{"formula": "non-crystalline SiO₂ with 4.1 surface OH groups per square nanometer", "case": "reaction [C4H9O3P]H* + Ru(EtCp)2 → [C4H9O3P]Ru(EtCp)* + EtCpH (Ru(EtCp)2 = bis(ethylcyclopentadienyl)ruthenium) at a full inhibitor layer of butylphosphonic acid (bound by BuPO3H2 + OH* → PC4H10O3* + H2O; 3.4 per nm²), in-plane cell area 1.45 nm², pressure of the gas 10 Pa", "xc": "transition-state theory on optB88-vdW//r2SCAN+rVV10", "remark": "not checked against measurements; an upper limit; assumes that the by-product leaves freely; from a constrained structure, not a true saddle; one patch of a glass that a learned potential made; the final products' energy is unknown; the slab has a lower form; with estimated vibrations", "log₁₀ of the net reaction rate per surface site (s⁻¹) at 150 °C, side reactions ignored": -24.9, "log₁₀ of the net reaction rate per surface site (s⁻¹) at 250 °C, side reactions ignored": -20.8, "log₁₀ of the net reaction rate per surface site (s⁻¹) at 350 °C, side reactions ignored": -18.0}
{"formula": "pristine Ru(0001)", "case": "reaction Ru(EtCp)2 → C14H17Ru* + H* (by C-H scission; Ru(EtCp)2 = bis(ethylcyclopentadienyl)ruthenium) at a full inhibitor layer of ethanethiol (bound by EtSH → C2H5S* + ½ H2; 6.3 per nm²), less one molecule per cell,, in-plane cell area 1.57 nm², pressure of the gas 10 Pa", "xc": "transition-state theory on r2SCAN+rVV10", "remark": "not checked against measurements; an unconfirmed saddle; assumes that the H is carried off; with estimated vibrations", "log₁₀ of the net reaction rate per surface site (s⁻¹) at 150 °C, side reactions ignored": -3.7, "log₁₀ of the net reaction rate per surface site (s⁻¹) at 250 °C, side reactions ignored": -3.3, "log₁₀ of the net reaction rate per surface site (s⁻¹) at 350 °C, side reactions ignored": -3.0}
{"formula": "amorphous Si₃N₄ with 4.3 NH₂ and 4.3 NH per 100 Å² of surface", "case": "reaction C4H7O2* + H* → nPrCOOH at a full inhibitor layer of butanoic acid (bound by nPrCOOH + NH2* → C4H7O2* + NH3; 4.3 per nm²), simulation cell cross-section 1.16 nm²", "xc": "transition-state theory on rev-vdW-DF2//r2SCAN+rVV10", "remark": "r2SCAN+rVV10 missed its lab check on layers' densities and losses; a higher saddle may lie on the way; its edge-sharing tetrahedra may be unusually reactive; one patch of a glass that a learned potential made; the loss may only thin the layer; the slab has a lower form; with estimated vibrations", "log₁₀ of the net reaction rate per surface site (s⁻¹) at 150 °C, side reactions ignored": -29.6, "log₁₀ of the net reaction rate per surface site (s⁻¹) at 250 °C, side reactions ignored": -20.6, "log₁₀ of the net reaction rate per surface site (s⁻¹) at 350 °C, side reactions ignored": -14.4, "log₁₀ of the net reaction rate per surface site (s⁻¹) at 450 °C, side reactions ignored": -10.0}
{"formula": "amorphous HfO2 with 6.7 OH per nm²", "case": "reaction O-H* + Hf(NMe2)4 → O-Hf(NMe2)3* + HNMe2 (Hf(NMe2)4 = tetrakis(dimethylamido)hafnium) at a full inhibitor layer of trimethoxy(propyl)silane (bound by Si(nPr)(OMe)3 + H* → SiC5H13O2* + CH4O; 2.5 per nm²), 1.19 nm² cell, gas at 10 Pa", "xc": "transition-state theory on ωB97M-V//r2SCAN+rVV10", "remark": "not checked against measurements; an unconfirmed saddle; one patch of a glass that a learned potential made; with estimated vibrations", "log₁₀ of the net reaction rate per surface site (s⁻¹) at 150 °C, side reactions ignored": -24.8, "log₁₀ of the net reaction rate per surface site (s⁻¹) at 250 °C, side reactions ignored": -21.1, "log₁₀ of the net reaction rate per surface site (s⁻¹) at 350 °C, side reactions ignored": -18.6}
{"formula": "non-crystalline Al₂O₃ with 7.2 surface OH groups per square nanometer", "case": "reaction O-[C3H7Cl2Si]* + MoO2Cl2 → O-MoOCl2(O[C3H7Cl2Si])* at a full inhibitor layer of trichloro(propyl)silane (bound by Si(nPr)Cl3 + H* → SiC3H7Cl2* + HCl; 2.7 per nm²), in-plane cell area 1.11 nm², pressure of the gas 10 Pa", "xc": "transition-state theory on HSE06-D3(BJ)//r2SCAN+rVV10", "remark": "not checked against measurements; an unconfirmed saddle; one patch of a glass that a learned potential made; the product can fall back, so it assumes a further step that takes 1 s; the slab has a lower form; with estimated vibrations", "log₁₀ of the net reaction rate per surface site (s⁻¹) at 250 °C, side reactions ignored": -4.3, "log₁₀ of the net reaction rate per surface site (s⁻¹) at 400 °C, side reactions ignored": -5.8, "log₁₀ of the net reaction rate per surface site (s⁻¹) at 550 °C, side reactions ignored": -7.3}
{"formula": "pristine W(110)", "case": "reaction HfCl4 → HfCl3* + Cl* at a full inhibitor layer of N,N-dimethylaniline (bound by PhNMe2 → C8H10N* + ½ H2; 2.0 per nm²), in-plane cell area 1.48 nm², pressure of the gas 10 Pa", "xc": "transition-state theory on rev-vdW-DF2//r2SCAN+rVV10", "remark": "not checked against measurements; the product can fall back, so it assumes a further step that takes 1 s; with estimated vibrations", "log₁₀ of the net reaction rate per surface site (s⁻¹) at 150 °C, side reactions ignored": -6.1, "log₁₀ of the net reaction rate per surface site (s⁻¹) at 250 °C, side reactions ignored": -7.6, "log₁₀ of the net reaction rate per surface site (s⁻¹) at 350 °C, side reactions ignored": -8.6}
{"formula": "pristine Mo(110)", "case": "reaction [C4H9S]* + Ru(tmm)(CO)3 → [C4H9S]Ru(tmm)(CO)2* + CO (Ru(tmm)(CO)3 = tricarbonyl(trimethylenemethane)ruthenium) at a full inhibitor layer of butanethiol (bound by BuSH → C4H9S* + ½ H2; 5.9 per nm²), in-plane cell area 1.54 nm², pressure of the gas 10 Pa", "xc": "transition-state theory on r2SCAN+rVV10", "remark": "not checked against measurements; from a constrained structure, not a true saddle; other bonds change too; the final products' energy is unknown; with estimated vibrations", "log₁₀ of the net reaction rate per surface site (s⁻¹) at 150 °C, side reactions ignored": -38.7, "log₁₀ of the net reaction rate per surface site (s⁻¹) at 250 °C, side reactions ignored": -31.8, "log₁₀ of the net reaction rate per surface site (s⁻¹) at 350 °C, side reactions ignored": -27.2}